vdW-DF-C09 gives Mo5WN3 (P3m1) (+1% biaxial strain in the (0001) plane) a density of electronic states g(E) within roughly 0.2 eV on either side of the Fermi level of 0.576 states/eV per atom. PBEsol+D3(BJ) gives HgZnSb (P63mc) (remark: doubtful) a density of electronic states g(E) within roughly 0.2 eV on either side of the Fermi level of 0.452 states/eV per atom. rev-vdW-DF2 predicts that HfSe3 (Cmcm) (-1% biaxial strain in the (010) plane) has a density of electronic states g(E) within roughly 0.2 eV on either side of the Fermi level of 0.179 states/eV per atom, an energy difference ΔE with respect to the unstrained lattice of 2.011 meV per atom and a mean in-plane normal stress in the tension-positive convention of -1.139 GPa. r2SCAN-L predicts that AlGa2BP3Sb (P3m1) (+1.5% biaxial strain in the (0001) plane) has a density of electronic states g(E) within roughly 0.2 eV on either side of the Fermi level of 0.094 states/eV per atom. rev-vdW-DF2 predicts that ZrMoW (Imma) has a density of electronic states g(E) within roughly 0.2 eV on either side of the Fermi level of 0.502 states/eV per atom. r²SCAN predicts that CoHgS2 (R-3m) has a density of electronic states g(E) within roughly 0.2 eV on either side of the Fermi level of 0.563 states/eV per atom, a Fermi-surface average of vF of 3.883 10⁵ m/s, a Voigt–Reuss–Hill shear modulus of 20.67 GPa, a Hill-averaged Young's modulus of 56.35 GPa, a C11 of 131.9 GPa and a C12 of 57.69 GPa. r²SCAN gives Ti2Mo2CN (Imm2) (-3% biaxial strain in the (100) plane) a density of electronic states g(E) within roughly 0.2 eV on either side of the Fermi level of 0.803 states/eV per atom, an energy difference ΔE with respect to the unstrained lattice of 20.19 meV per atom and a mean in-plane normal stress in the tension-positive convention of -8.172 GPa. PBEsol+SOC predicts that TiTe (P-6m2) has a density of electronic states g(E) within roughly 0.2 eV on either side of the Fermi level of 0.345 states/eV per atom and a Fermi-surface average of vF of 1.905 10⁵ m/s. GGA-PBEsol gives NbPt3 (Pmmn) (-0.5% biaxial strain in the (001) plane) a density of electronic states g(E) within roughly 0.2 eV on either side of the Fermi level of 0.603 states/eV per atom, an energy difference ΔE with respect to the unstrained lattice of 1.247 meV per atom and a mean in-plane normal stress in the tension-positive convention of -2.448 GPa. TM predicts that Rh3IrAl4 (P4/mmm) (at 5 GPa) has a density of electronic states g(E) within roughly 0.2 eV on either side of the Fermi level of 0.260 states/eV per atom. GGA-PBEsol predicts that NbZrCN (Pmma) (+0.5% biaxial strain in the (001) plane) has a density of electronic states g(E) within roughly 0.2 eV on either side of the Fermi level of 0.244 states/eV per atom, an energy difference ΔE with respect to the unstrained lattice of 1.068 meV per atom and a mean in-plane normal stress in the tension-positive convention of 3.139 GPa. GGA-PBEsol predicts that Ni5Ag2 (I4/mmm) has a density of electronic states g(E) within roughly 0.2 eV on either side of the Fermi level of 1.331 states/eV per atom, a spin polarization P close to the Fermi level of -68.79 %, a Voigt–Reuss–Hill shear modulus of 62.22 GPa, a Hill-averaged Young's modulus of 167.4 GPa, a C11 of 276.3 GPa and a C12 of 111.0 GPa. r²SCAN gives Lu4CuIn3 (P4/mmm) a density of electronic states g(E) within roughly 0.2 eV on either side of the Fermi level of 0.590 states/eV per atom. r²SCAN gives AgZr4 (C2/m) a density of electronic states g(E) within roughly 0.2 eV on either side of the Fermi level of 1.048 states/eV per atom. GGA-PBEsol gives Mn4FeNi3 (Pmmm) (-1% uniaxial strain along [010]) a density of electronic states g(E) within roughly 0.2 eV on either side of the Fermi level of 0.905 states/eV per atom, a spin polarization P close to the Fermi level of 9.25 %, a maximum site-projected spin moment of 3.372 μ_B, an energy difference ΔE with respect to the unstrained lattice of 0.596 meV per atom and a tension-positive uniaxial stress of -1.661 GPa. GGA-PBEsol gives Pb2CoMn3V2 (R3m) (remark: doubtful: the average over energy may be far from the value at the Fermi level itself, and can even change the other way) a density of electronic states g(E) within roughly 0.2 eV on either side of the Fermi level of 0.728 states/eV per atom. BEEF-vdW gives Ti4PbSiN2 (P-6m2) a density of electronic states g(E) within roughly 0.2 eV on either side of the Fermi level of 0.718 states/eV per atom. AM05 gives Sc2TaFe2 (Cmmm) a density of electronic states g(E) within roughly 0.2 eV on either side of the Fermi level of 0.676 states/eV per atom. AM05 gives WMo2Ni2 (I4mm) a density of electronic states g(E) within roughly 0.2 eV on either side of the Fermi level of 0.379 states/eV per atom. HSE06 predicts that IrMo4Al5 (P4/mmm) has a density of electronic states g(E) within roughly 0.2 eV on either side of the Fermi level of 0.467 states/eV per atom. GGA-PBEsol gives Sc2Cr2CSi2 (C2/m) (at 8 GPa) a density of electronic states g(E) within roughly 0.2 eV on either side of the Fermi level of 0.366 states/eV per atom. SG4 gives ScInTe2 (R-3m) a density of electronic states g(E) within roughly 0.2 eV on either side of the Fermi level of 0.225 states/eV per atom and a Fermi-surface average of vF of 3.416 10⁵ m/s. r²SCAN predicts that Cu3NiPd (C2/c) has a density of electronic states g(E) within roughly 0.2 eV on either side of the Fermi level of 0.557 states/eV per atom. r²SCAN predicts that Y3FeSn (Pm-3m) has a density of electronic states g(E) within roughly 0.2 eV on either side of the Fermi level of 0.669 states/eV per atom.